First-principles data

Task: estimate the DFT-r2SCAN result for SiC (F-43m, cubic) (under (110)[1-10] shear, all other stress components relaxed).
Answer: distance between the Si-C neighbours that the load stretches most (at 0% shear strain) 1.886 Å, distance between the Si-C neighbours that the load stretches most (at 1.4% shear strain) 1.886 Å, distance between the Si-C neighbours that the load stretches most (at 3.5% shear strain) 1.886 Å, distance between the Si-C neighbours that the load stretches most (at 7% shear strain) 1.888 Å, distance between the Si-C neighbours that the load stretches most (at 10.5% shear strain) 1.890 Å and distance between the Si-C neighbours that the load stretches most (at 14% shear strain) 1.893 Å